Simulation summary

crystal	symmetry	case	theory	result
LaHfNbN₃	P2₁/m	(100) slab, 11.1 Å slab	DFT (PBEsol)	density of states within about 0.2 eV of the Fermi level 0.400 states/eV per atom
WPt₂Cu	P4/mmm	(110) slab, 5.9 Å slab	DFT (PBEsol)	density of states within about 0.2 eV of the Fermi level 0.592 states/eV per atom
MgTa4Rh5	P4/mmm	(101) surface, 11.4 Å film	DFT (LDA)	density of states within about 0.2 eV of the Fermi level 0.784 states/eV per atom
Zr3IrGa5	P-62m	-	HISS	density of states within about 0.2 eV of the Fermi level 0.271 states/eV per atom
Ag2ZnIn	I4/mmm	-	hybrid DFT (HSE06)	density of states within about 0.2 eV of the Fermi level 0.247 states/eV per atom; mean Fermi velocity 12.40 10⁵ m/s
ScTiGe₄	Amm2	-	DFT (PBEsol)	density of states within about 0.2 eV of the Fermi level 0.326 states/eV per atom; shear modulus (Hill average) 74.87 GPa; Young's modulus (Hill average) 180.7 GPa; Poisson's ratio (Hill average) 0.207; longitudinal speed of sound in a polycrystal 5.644 km/s; transverse speed of sound in a polycrystal 3.431 km/s
TiVAl₂	I4/mmm	(100) slab, 11.6 Å slab	r²SCAN+D3(BJ)-ATM	density of states within about 0.2 eV of the Fermi level 0.640 states/eV per atom
V₃Cr₂	I4/mmm	-	DFT (PBEsol)	density of states within about 0.2 eV of the Fermi level 1.150 states/eV per atom; shear modulus (Hill average) 37.94 GPa; Young's modulus (Hill average) 107.8 GPa; elastic constant C11 374.8 GPa; elastic constant C12 151.7 GPa; elastic constant C13 158.1 GPa
IrIn₂	I4/mcm	(101) slab, 10.7 Å slab	HSE03+SOC	density of states within about 0.2 eV of the Fermi level 0.303 states/eV per atom
ZrTiCoPd	P4mm	(110) slab, 6.3 Å slab	DFT (r2SCAN)	density of states within about 0.2 eV of the Fermi level 0.940 states/eV per atom
Sc₃BiTe₂	I4/mmm	(110) slab, 11.7 Å slab	TM	density of states within about 0.2 eV of the Fermi level 0.673 states/eV per atom
CaLaPdAu	F-43m	(110) surface, 5.1 Å film	DFT (PBEsol)	density of states within about 0.2 eV of the Fermi level 0.779 states/eV per atom
MgScNi	Cmcm	(001) slab, 9.4 Å slab	DFT (r2SCAN)	density of states within about 0.2 eV of the Fermi level 0.797 states/eV per atom
ScZrN₂	R3̄m	(112̄0) slab, 6.4 Å slab	DFT (r2SCAN)	density of states within about 0.2 eV of the Fermi level 0.512 states/eV per atom
CoPt₂Ni₃	Cm	(010) slab, 5.3 Å slab	hybrid DFT (HSE06)	density of states within about 0.2 eV of the Fermi level 0.273 states/eV per atom; spin polarisation near the Fermi level -8.52 %; largest spin moment on one atom 2.463 μB
MoPd8	I4/mmm	-	MGGAC	density of states within about 0.2 eV of the Fermi level 0.808 states/eV per atom